Relaxed structures from a DFT study of interstitial O near the interface of amorphous HfO2 on amorphous InGaZn4O7

They can include metastable forms and reference structures, such as a clean host or a free molecule. Learned potentials proposed many of the starting structures, and made any amorphous part.

A periodic cell (Ga11Hf40In11O158Zn44, charge +2), relaxed in r2SCAN:
264
Lattice="11 0 0 0 11 0 0 0 26.5684" pbc="T T T"
O 4.378 8.585 0.092
O 2.927 6.438 0.619
O 10.937 7.107 0.558
In 1.412 2.518 0.824
O 9.66 9.468 0.894
O 6.701 8.92 0.966
Zn 0.059 10.796 1.008
Zn 7.312 7.081 1.119
O 1.847 9.997 1.188
O 6.145 5.527 1.332
Zn 2.782 8.353 1.342
Zn 5.896 1.774 1.448
O 1.229 4.472 1.44
O 5.156 10.962 1.502
In 7.931 10.463 1.627
Zn 3.282 0.045 2.049
O 10.816 1.546 2.013
Zn 4.393 6.029 1.95
Zn 10.118 7.912 2.175
O 7.759 1.409 2.321
O 2.591 1.833 2.428
Zn 5.427 9.12 2.538
O 5.41 3.223 2.604
O 8.906 4.115 2.592
Zn 6.926 4.376 2.722
Ga 9.261 2.346 2.754
O 8.389 7.197 2.785
O 4.066 7.806 2.822
Zn 1.402 5.14 3.179
O 3.397 5.389 3.545
O 0.108 6.533 3.641
O 6.969 9.926 3.592
Zn 0.945 1.806 3.696
In 3.692 3.189 3.69
O 10.142 9.186 3.899
O 3.934 10.569 3.941
In 9.13 5.644 4.085
Zn 5.718 0.217 4.398
O 1.683 3.501 4.393
Zn 8.043 8.558 4.408
O 9.909 1.884 4.501
Ga 3.326 7.025 4.499
O 2.045 8.43 4.503
O 7.239 4.754 4.656
Zn 10.027 10.947 4.699
Ga 0.279 8.002 4.78
O 4.966 2.074 5.03
O 5.932 7.31 4.982
O 1.235 0.311 5.076
Ga 2.692 10.052 5.135
Zn 6.343 3.321 5.468
O 8.482 7.153 5.646
O 4.735 7.718 5.615
Zn 1.081 4.658 5.887
O 10.109 4.944 5.865
Zn 9.553 3.072 6.101
O 2.411 6.117 6.131
O 8.862 10.441 6.146
Zn 6.808 6.022 6.179
O 5.961 10.897 6.397
Ga 1.172 1.34 6.635
O 0.141 7.993 6.612
Zn 4.64 1.358 6.785
O 7.75 2.449 6.762
O 0.469 2.989 6.92
O 5.413 4.61 6.85
O 3.216 9.527 6.875
Ga 7.652 0.538 6.958
Zn 5.242 9.145 6.985
In 9.584 6.584 7.347
O 2.838 1.152 7.412
Zn 3.726 5.349 7.429
Zn 10.145 9.605 7.378
Zn 1.999 7.73 7.556
O 0.137 0.282 7.733
O 7.702 5.542 7.964
In 6.6 3.68 8.429
O 6.268 8.323 8.372
O 5.221 2.077 8.506
Ga 2.638 10.499 8.499
Zn 0.663 3.888 8.699
O 10.772 5.602 8.747
O 3.49 6.915 8.708
O 7.648 0.286 8.763
O 2.625 4.191 8.846
O 9.372 8.411 8.752
O 1.494 9.104 8.929
Zn 3.308 2.401 9.211
Ga 0.24 0.963 9.452
Zn 5.734 0.593 9.642
In 6.766 6.518 9.59
O 4.201 10.273 9.594
Zn 4.543 8.324 9.687
O 2.046 0.836 9.848
O 10.676 2.639 9.808
In 7.689 9.39 9.838
O 5.371 4.961 10.012
In 10.899 8.981 10.301
Zn 8.279 1.384 10.442
O 7.378 3.157 10.409
In 3.297 5.575 10.387
O 10.069 10.937 10.373
Ga 10.315 5.943 10.473
O 8.462 6.131 10.852
O 6.228 8.081 10.901
O 4.074 2.168 11.04
O 6.906 0.056 11.116
O 0.526 7.167 11.083
Zn 5.58 3.417 11.359
In 3.334 0.044 11.534
O 3.749 7.356 11.539
O 8.978 8.914 11.515
Zn 8.454 4.294 11.631
O 10.476 4.585 11.727
Zn 10.774 2.655 11.771
O 1.562 9.921 11.96
O 2.433 4.738 12.13
Zn 2.042 8.063 12.105
O 9.1 1.636 12.309
Zn 9.457 10.672 12.265
Zn 2.757 2.732 12.402
Zn 8.298 7.414 12.516
Ga 5.187 8.028 12.573
O 4.753 9.831 12.605
O 1.038 1.895 12.974
Zn 6.431 10.83 12.965
Zn 0.616 5.494 13.06
O 5.16 4.022 13.186
O 6.54 7.024 13.387
O 3.715 0.994 13.455
O 8.211 4.132 13.552
O 1.468 7.164 13.714
Zn 1.067 10.906 13.704
O 6.572 1.641 13.828
Zn 3.507 5.012 13.783
Ga 8.299 2.304 13.885
O 9.561 6.693 13.855
O 10.226 9.998 13.898
Zn 6.51 5.102 13.957
Zn 10.77 8.138 14.279
O 7.179 9.582 14.281
O 2.944 3.196 14.426
O 10.963 4.316 14.624
O 4.515 8.16 14.611
Zn 4.091 10.289 14.568
Hf 4.825 2.238 14.701
O 2.221 9.751 14.888
Hf 1.111 2.703 15.002
O 9.358 1.555 15.193
Hf 9.293 5.28 15.313
Hf 2.591 7.727 15.389
Hf 8.758 10.317 15.383
O 3.076 5.761 15.5
Hf 6.528 7.846 15.502
O 0.986 0.852 15.597
O 7.273 5.903 15.596
O 4.767 0.676 16.007
O 5.087 3.778 16.054
O 0.642 7.949 16.105
O 8.479 8.343 16.116
O 8.208 3.772 16.218
O 7.546 0.47 16.533
O 10.254 10.002 16.655
O 1.825 3.304 16.824
Hf 1.327 10.264 16.859
O 5.386 6.564 17
O 5.854 9.101 16.965
O 9.823 6.008 17.112
Hf 8.747 2.077 17.208
Hf 3.377 4.625 17.18
O 2.911 8.747 17.169
Hf 6.605 4.718 17.361
Hf 10.125 8.005 17.462
Hf 5.849 0.056 17.653
O 1.956 0.676 18.087
O 10.251 3.492 18.07
Hf 4.479 7.912 18.174
O 10.156 1.014 18.305
O 7.242 2.848 18.309
O 2.987 6.226 18.371
Hf 0.913 2.28 18.523
O 4.903 4.262 18.521
O 0.384 9.335 18.63
O 7.692 5.817 18.745
O 8.777 8.629 18.923
O 7.486 0.249 19
O 4.733 9.864 18.961
O 5.094 1.475 19.207
O 2.325 3.785 19.22
Hf 9.579 5.098 19.182
O 0.255 6.777 19.3
Hf 9.345 10.575 19.568
O 5.623 7.391 19.824
Hf 4.188 3.206 20.093
Hf 1.829 5.652 20.103
Hf 7.198 1.968 20.276
Hf 7.659 7.632 20.27
O 8.638 3.611 20.374
Hf 1.072 8.766 20.384
O 0.628 1.964 20.522
O 2.398 10.289 20.613
Hf 4.362 10.946 20.561
O 10.939 4.635 20.744
O 2.718 7.54 20.684
O 8.965 1.106 20.836
O 8.961 6.354 20.966
O 10.866 10.32 21.048
O 5.901 3.378 21.115
O 3.341 1.645 21.197
O 3.574 4.968 21.213
O 8.342 9.492 21.287
O 6.171 0.497 21.427
Hf 10.005 2.718 21.559
Hf 4.692 7.336 21.663
Hf 1.583 0.709 21.87
O 4.731 9.403 21.876
O 6.722 7.931 22.145
O 10.961 7.942 22.053
O 1.393 5.881 22.326
Hf 10.216 5.876 22.483
O 5.773 5.847 22.646
O 7.875 2.51 22.708
Hf 6.635 9.984 22.663
O 1.712 3.159 22.914
Hf 9.928 9.829 22.867
O 10.818 1.12 22.958
Hf 6.517 4.018 22.968
Hf 2.919 4.606 23.135
O 1.539 9.708 23.056
O 10.306 3.908 23.202
O 3.59 7.274 23.368
Hf 1.559 7.676 23.445
O 8.284 5.42 23.505
O 4.61 3.445 23.627
O 8.298 10.839 23.564
O 2.363 0.938 23.822
O 8.865 8.201 23.761
Hf 7.11 7.054 24.096
O 5.729 0.599 24.248
Hf 0.526 2.437 24.483
O 10.971 6.7 24.486
O 6.095 8.876 24.485
Hf 7.731 1.429 24.656
O 2.451 5.639 24.827
O 10.733 9.69 24.809
Hf 4.048 1.848 24.851
Zn 9.108 4.078 24.868
O 7.149 3.514 24.996
O 9.512 2.111 25.13
Hf 1.818 10.392 25.09
O 5.608 6.075 25.258
O 2.126 8.358 25.28
Hf 3.906 7.104 25.455
O 2.398 2.901 25.569
O 10.977 4.081 25.715
Hf 9.839 8.078 25.651
O 3.675 0.015 25.78
O 8.152 7.019 25.928
O 0.766 0.906 26.034
Hf 5.556 10.147 26.045
O 7.298 0.313 26.321
Zn 5.906 4.387 26.283
O 5.122 2.595 26.399
Hf 1.066 5.642 26.365

A periodic cell (Ga11Hf40In11O158Zn44, charge +2), relaxed in r2SCAN:
264
Lattice="11 0 0 0 11 0 0 0 26.5684" pbc="T T T"
O 4.409 8.682 0.158
O 0.029 7.194 0.573
O 2.983 6.559 0.658
In 1.456 2.567 0.845
O 6.85 9.033 0.792
O 9.732 9.525 0.857
Zn 2.545 8.445 0.97
Zn 0.107 10.878 0.997
Zn 7.331 7.139 1.112
O 6.13 5.601 1.333
O 5.159 0.074 1.433
Zn 5.905 1.883 1.438
O 1.357 4.537 1.46
O 1.806 10.058 1.45
In 8.042 10.595 1.531
O 10.822 1.636 1.988
Zn 4.322 5.931 1.994
Zn 3.309 0.081 2.112
O 7.771 1.522 2.241
Zn 10.166 7.942 2.201
Zn 5.602 9.355 2.281
O 2.598 1.865 2.466
O 5.303 3.337 2.552
O 8.844 4.164 2.694
Zn 6.865 4.423 2.734
Ga 9.27 2.406 2.777
O 8.408 7.28 2.778
O 4.615 7.824 2.756
Zn 1.428 5.178 3.237
O 7.098 10.014 3.499
Zn 0.957 1.803 3.7
O 3.401 5.451 3.683
O 0.069 6.481 3.682
In 3.692 3.19 3.779
O 10.291 9.146 3.911
O 3.991 10.504 3.902
In 8.997 5.726 4.149
O 4.93 7.707 4.094
Zn 5.77 0.154 4.398
O 1.672 3.506 4.43
Zn 8.173 8.695 4.44
O 9.935 1.847 4.49
O 2.238 8.227 4.62
O 7.038 4.858 4.665
Zn 10.138 10.909 4.719
Ga 0.418 7.926 4.785
O 5.012 1.987 5.001
O 1.291 0.257 5.06
Ga 3.482 6.779 5.073
Ga 2.769 9.959 5.111
Zn 6.353 3.29 5.487
O 8.2 7.193 5.678
Zn 0.958 4.602 5.928
O 9.975 4.921 5.882
Zn 9.525 3.011 6.113
O 8.886 10.327 6.083
Zn 6.515 6.063 6.186
O 2.283 5.968 6.395
O 4.82 7.023 6.402
O 6.002 10.75 6.372
Ga 1.18 1.308 6.619
O 0.058 7.874 6.585
O 7.748 2.347 6.723
Zn 4.667 1.236 6.764
O 3.363 9.571 6.837
Ga 7.677 0.428 6.928
O 0.418 2.939 6.929
O 5.318 4.327 6.909
Zn 5.308 8.896 6.859
In 9.419 6.549 7.337
O 2.838 1.147 7.405
Zn 10.196 9.529 7.378
Zn 3.814 5.348 7.605
O 0.082 0.271 7.682
Zn 1.78 7.464 7.759
O 7.596 5.489 7.983
In 6.579 3.577 8.438
O 6.356 8.321 8.438
Ga 2.664 10.426 8.43
O 5.225 1.934 8.516
O 7.705 0.227 8.745
Zn 0.656 3.867 8.717
O 10.75 5.602 8.712
O 9.41 8.356 8.767
O 1.427 9.078 8.81
O 2.605 4.12 8.924
O 3.384 6.886 8.971
Zn 3.314 2.326 9.187
Ga 0.228 0.91 9.416
Zn 4.604 8.304 9.528
Zn 5.755 0.462 9.611
In 6.721 6.429 9.642
O 4.178 10.204 9.591
O 2.03 0.734 9.814
O 10.672 2.584 9.801
In 7.731 9.314 9.821
O 5.322 4.865 10.023
In 10.957 8.943 10.343
Zn 8.274 1.329 10.421
O 7.366 3.095 10.415
O 10.095 10.873 10.382
In 3.264 5.45 10.512
Ga 10.295 5.909 10.453
O 8.44 6.109 10.871
O 6.016 7.953 10.919
O 4.05 2.089 11.045
O 0.553 7.096 11.075
O 6.912 10.956 11.097
Zn 5.572 3.326 11.369
O 8.952 8.852 11.523
In 3.304 10.967 11.496
Zn 8.424 4.253 11.636
O 10.419 4.54 11.708
Zn 10.777 2.614 11.758
O 1.577 9.765 11.921
O 2.259 4.553 12.123
O 3.703 6.84 12.172
Zn 2.064 7.925 12.189
O 9.084 1.595 12.291
Zn 9.413 10.627 12.252
Zn 2.753 2.64 12.423
Zn 8.294 7.367 12.553
Ga 5.147 7.933 12.633
O 4.699 9.747 12.596
Zn 6.392 10.772 12.942
O 1.013 1.81 12.975
Zn 0.537 5.444 13.078
O 5.143 4.003 13.166
O 3.686 0.936 13.447
O 6.552 7.018 13.451
O 8.18 4.103 13.562
Zn 3.491 5.134 13.614
Zn 1.044 10.86 13.687
O 6.54 1.612 13.771
O 1.372 7.11 13.798
Ga 8.275 2.271 13.861
O 9.554 6.651 13.878
O 10.211 9.977 13.886
Zn 6.486 5.077 13.984
Zn 10.731 8.123 14.325
O 7.163 9.587 14.287
O 2.962 3.189 14.403
O 10.93 4.261 14.64
Zn 4.078 10.261 14.575
Hf 4.822 2.25 14.684
O 4.517 8.222 14.715
O 2.191 9.728 14.872
Hf 1.129 2.685 14.981
O 9.325 1.532 15.182
Hf 9.287 5.256 15.349
O 3.119 5.762 15.434
Hf 2.57 7.716 15.424
Hf 8.743 10.337 15.368
Hf 6.525 7.843 15.538
O 0.978 0.855 15.608
O 7.275 5.891 15.626
O 4.755 0.673 15.99
O 5.122 3.764 16.039
O 8.48 8.347 16.111
O 8.206 3.759 16.235
O 0.641 7.98 16.161
O 7.518 0.488 16.515
O 10.232 10.023 16.648
O 1.839 3.317 16.803
Hf 1.31 10.283 16.869
O 5.383 6.58 17.014
O 5.879 9.112 17.008
Hf 3.395 4.635 17.109
O 9.832 6.03 17.131
Hf 8.729 2.065 17.221
O 2.901 8.783 17.186
Hf 6.613 4.733 17.38
Hf 10.097 8.041 17.469
Hf 5.843 0.076 17.645
O 1.957 0.699 18.087
O 10.257 3.521 18.078
Hf 4.468 7.938 18.188
O 10.174 1.045 18.293
O 7.255 2.889 18.335
O 2.966 6.231 18.293
Hf 0.925 2.315 18.505
O 4.894 4.286 18.496
O 0.328 9.404 18.656
O 7.698 5.842 18.754
O 8.748 8.679 18.916
O 7.518 0.316 18.974
O 4.735 9.892 18.963
O 5.096 1.508 19.196
O 2.327 3.809 19.217
Hf 9.582 5.12 19.183
O 0.292 6.859 19.331
Hf 9.372 10.612 19.555
O 5.638 7.422 19.824
Hf 4.192 3.244 20.079
Hf 1.87 5.695 20.058
Hf 7.215 2.004 20.289
Hf 7.664 7.672 20.27
O 8.653 3.658 20.384
Hf 1.078 8.778 20.374
O 0.637 2.015 20.516
Hf 4.359 10.989 20.542
O 2.784 7.592 20.571
O 2.401 10.319 20.561
O 10.964 4.689 20.747
O 8.99 1.139 20.835
O 8.998 6.413 20.945
O 5.907 3.428 21.101
O 10.887 10.358 21.056
O 3.334 1.684 21.178
O 3.594 5.038 21.179
O 8.355 9.533 21.287
O 6.18 0.528 21.408
Hf 10.018 2.755 21.561
Hf 4.694 7.401 21.652
Hf 1.586 0.729 21.819
O 4.729 9.457 21.87
O 6.728 7.98 22.143
O 10.963 8.014 22.091
O 1.428 5.999 22.32
Hf 10.261 5.909 22.443
O 7.875 2.556 22.674
O 5.736 5.903 22.662
Hf 6.614 10.039 22.668
Hf 9.885 9.888 22.839
Hf 6.544 4.088 22.945
O 10.85 1.18 22.95
O 1.764 3.338 22.974
O 1.674 9.752 23.017
Hf 2.998 4.751 23.135
O 10.322 3.96 23.202
O 8.294 5.494 23.442
O 3.573 7.348 23.362
Hf 1.536 7.75 23.499
O 4.641 3.512 23.619
O 8.283 10.901 23.553
O 2.361 1.061 23.765
O 8.83 8.297 23.806
Hf 7.139 7.092 24.088
O 5.726 0.623 24.215
Hf 0.561 2.526 24.466
O 10.982 6.742 24.516
O 5.999 8.873 24.477
Hf 7.764 1.534 24.621
O 10.8 9.68 24.726
Hf 4.054 1.934 24.833
Zn 9.14 4.169 24.88
O 2.519 5.742 24.876
O 7.181 3.606 24.967
Hf 1.831 10.503 24.976
O 9.543 2.162 25.099
O 5.638 6.133 25.267
O 2.167 8.472 25.34
Hf 4.002 7.223 25.437
O 2.417 2.955 25.597
O 3.658 0.068 25.733
O 10.998 4.146 25.744
Hf 9.854 8.127 25.662
O 8.207 6.999 25.924
O 0.798 0.948 26.012
Hf 5.576 10.246 25.976
O 7.301 0.422 26.271
Zn 5.933 4.44 26.282
O 5.145 2.647 26.361
Hf 1.113 5.681 26.381

A periodic cell (Ga11Hf40In11O158Zn44, charge +2, net moment 2 μB), relaxed in r2SCAN:
264
Lattice="11 0 0 0 11 0 0 0 26.5684" pbc="T T T"
O 4.339 8.752 0.38
O 0.154 7.271 0.596
O 3.054 6.543 0.69
In 1.388 2.578 0.84
O 6.766 9.034 0.857
O 9.668 9.534 0.858
Zn 2.381 8.398 0.952
Zn 0.048 10.884 0.955
Zn 7.344 7.158 1.091
O 6.181 5.589 1.295
O 5.127 0.175 1.459
Zn 5.833 1.989 1.454
O 1.434 4.547 1.459
O 1.712 10.037 1.507
In 7.956 10.59 1.572
Zn 4.284 5.542 1.874
Zn 3.244 0.083 2.012
O 10.747 1.64 1.97
Zn 10.186 7.982 2.186
O 7.655 1.545 2.318
Zn 5.382 9.377 2.263
O 2.538 1.838 2.477
O 5.094 3.551 2.468
O 8.829 4.158 2.683
Zn 6.848 4.429 2.718
O 8.459 7.271 2.747
Ga 9.208 2.394 2.78
O 5.1 7.526 3.078
Zn 1.403 5.205 3.216
O 7.057 9.97 3.498
Zn 0.895 1.794 3.675
O 3.365 5.517 3.695
O 0.055 6.474 3.709
O 6.075 7.151 3.742
In 3.605 3.17 3.802
O 4.056 10.277 3.776
O 10.289 9.152 3.918
In 8.985 5.719 4.135
Zn 5.774 0.172 4.333
O 1.612 3.515 4.411
O 9.911 1.832 4.488
Zn 8.189 8.721 4.466
O 2.225 8.206 4.608
O 7.032 4.795 4.658
Zn 10.134 10.907 4.723
Ga 0.392 7.926 4.796
O 4.96 1.961 4.944
O 1.333 0.261 5.028
Ga 3.332 6.733 5.124
Ga 2.785 9.944 5.052
Zn 6.303 3.26 5.495
O 8.184 7.176 5.652
Zn 0.891 4.584 5.912
O 9.933 4.909 5.886
O 4.885 7.224 5.948
Zn 9.488 3 6.11
O 8.88 10.307 6.076
Zn 6.472 6.048 6.17
O 6.01 10.775 6.305
O 2.251 5.903 6.444
Ga 1.178 1.302 6.6
O 0.037 7.849 6.587
Zn 4.635 1.167 6.741
O 7.715 2.339 6.704
Zn 5.311 8.941 6.799
O 3.401 9.682 6.781
Ga 7.669 0.419 6.915
O 0.385 2.923 6.919
O 5.288 4.396 6.883
In 9.382 6.553 7.327
O 2.819 1.191 7.406
Zn 10.195 9.515 7.395
O 0.081 0.257 7.657
Zn 3.709 5.172 7.659
Zn 1.609 7.295 7.92
O 7.589 5.464 7.96
In 6.55 3.569 8.426
O 6.312 8.272 8.355
Ga 2.639 10.4 8.413
O 5.223 1.923 8.461
O 7.677 0.198 8.723
Zn 0.634 3.864 8.706
O 10.859 5.687 8.669
O 9.377 8.338 8.755
O 1.399 9.046 8.787
O 3.381 6.823 8.915
O 2.58 4.083 8.955
Zn 3.299 2.281 9.186
Ga 0.215 0.91 9.395
Zn 4.586 8.277 9.472
Zn 5.721 0.469 9.612
In 6.722 6.406 9.623
O 4.161 10.179 9.558
O 2.009 0.695 9.795
O 10.664 2.586 9.78
In 7.689 9.291 9.806
O 5.32 4.841 9.994
Zn 8.255 1.311 10.41
O 7.364 3.088 10.392
Ga 10.323 5.926 10.429
In 10.953 8.969 10.368
O 10.069 10.884 10.354
In 3.28 5.444 10.535
O 8.465 6.103 10.823
O 6.034 7.951 10.859
O 4.064 2.055 11.009
O 0.578 7.111 11.044
O 6.894 10.951 11.082
Zn 5.576 3.296 11.368
O 8.949 8.854 11.499
In 3.31 10.953 11.505
Zn 8.441 4.251 11.608
Zn 10.779 2.613 11.749
O 10.441 4.546 11.668
O 1.563 9.765 11.907
O 2.266 4.553 12.128
O 3.717 6.861 12.12
Zn 2.08 7.936 12.191
Zn 9.392 10.631 12.244
O 9.081 1.6 12.269
Zn 2.757 2.625 12.41
Zn 8.316 7.366 12.542
Ga 5.165 7.933 12.599
O 4.699 9.723 12.56
Zn 6.36 10.776 12.939
O 1.012 1.809 12.963
O 5.14 4.003 13.144
Zn 0.538 5.444 13.077
O 3.722 0.936 13.431
O 6.568 7.016 13.41
O 8.186 4.108 13.529
Zn 3.483 5.101 13.638
Zn 1.039 10.865 13.694
O 6.546 1.615 13.758
Ga 8.278 2.279 13.845
O 1.389 7.11 13.787
O 9.578 6.652 13.858
O 10.209 9.971 13.862
Zn 6.49 5.075 13.96
Zn 10.754 8.127 14.33
O 7.161 9.59 14.273
O 2.958 3.188 14.412
O 10.924 4.264 14.63
Zn 4.077 10.263 14.587
Hf 4.814 2.228 14.672
O 4.529 8.202 14.703
O 2.19 9.724 14.868
Hf 1.133 2.69 14.98
O 9.328 1.529 15.158
Hf 9.292 5.273 15.35
O 3.115 5.759 15.438
Hf 2.584 7.718 15.425
Hf 8.744 10.333 15.354
Hf 6.511 7.842 15.527
O 0.99 0.856 15.598
O 7.272 5.892 15.6
O 4.768 0.679 16.003
O 5.112 3.764 16.021
O 8.482 8.346 16.096
O 8.216 3.762 16.211
O 0.654 7.965 16.164
O 7.543 0.475 16.526
O 10.248 10.02 16.616
O 1.825 3.32 16.811
Hf 1.319 10.287 16.867
O 5.392 6.578 17.018
O 5.885 9.107 17.006
Hf 3.397 4.621 17.101
O 9.841 6.045 17.131
Hf 8.75 2.071 17.197
O 2.917 8.78 17.188
Hf 6.61 4.717 17.361
Hf 10.089 8.061 17.45
Hf 5.858 0.07 17.646
O 1.95 0.71 18.086
O 10.256 3.53 18.069
Hf 4.478 7.929 18.2
O 10.169 1.051 18.291
O 7.259 2.854 18.309
O 2.984 6.222 18.294
Hf 0.919 2.322 18.513
O 4.896 4.266 18.488
O 7.695 5.783 18.722
O 0.317 9.421 18.656
O 8.751 8.677 18.915
O 7.509 0.278 18.997
O 4.735 9.892 18.957
O 5.105 1.508 19.206
O 2.329 3.808 19.231
Hf 9.561 5.114 19.176
O 0.334 6.89 19.375
Hf 9.385 10.617 19.55
O 5.681 7.463 19.847
Hf 4.201 3.248 20.085
Hf 1.897 5.702 20.058
Hf 7.217 1.99 20.272
Hf 7.685 7.747 20.333
O 8.645 3.649 20.378
Hf 1.074 8.763 20.368
O 0.628 2.023 20.53
O 2.817 7.61 20.55
O 2.396 10.319 20.538
Hf 4.347 10.992 20.528
O 8.989 1.126 20.841
O 10.955 4.697 20.754
O 9 6.43 20.926
O 5.921 3.417 21.103
O 10.896 10.352 21.067
O 3.325 1.684 21.176
O 3.625 5.063 21.169
O 8.383 9.526 21.296
O 6.171 0.531 21.421
Hf 9.996 2.749 21.574
Hf 4.7 7.429 21.659
Hf 1.581 0.715 21.803
O 4.696 9.487 21.892
O 10.954 8.023 22.127
O 6.707 8.049 22.223
O 1.453 6.033 22.318
Hf 10.287 5.906 22.409
O 7.905 2.556 22.68
O 5.743 5.913 22.662
Hf 9.854 9.906 22.837
Hf 6.521 10.116 22.753
Hf 6.592 4.1 22.931
O 10.861 1.191 22.953
O 1.837 3.429 23.048
O 1.716 9.757 23.017
Hf 3.087 4.831 23.149
O 10.343 3.966 23.211
O 8.31 5.54 23.413
O 3.583 7.357 23.364
Hf 1.548 7.763 23.516
O 4.687 3.529 23.63
O 8.261 10.92 23.563
O 2.347 1.095 23.761
O 8.801 8.348 23.866
Hf 7.14 7.089 24.093
O 5.715 0.568 24.224
Hf 0.589 2.554 24.446
Hf 7.806 1.57 24.649
O 0.012 6.748 24.561
O 5.814 8.803 24.605
O 10.827 9.674 24.722
Hf 4.036 1.981 24.842
O 7.231 3.637 24.943
Zn 9.181 4.206 24.899
O 2.582 5.806 24.902
Hf 1.831 10.528 24.959
O 9.574 2.154 25.111
O 5.635 6.153 25.277
O 2.222 8.51 25.355
Hf 4.075 7.344 25.477
O 2.425 2.965 25.635
Hf 9.866 8.136 25.669
O 3.639 0.103 25.759
O 0.028 4.155 25.781
O 8.242 6.981 25.933
O 0.803 0.955 26.021
Hf 5.548 10.287 26.039
Zn 5.989 4.452 26.228
O 7.291 0.428 26.291
O 5.16 2.665 26.336
Hf 1.168 5.697 26.362
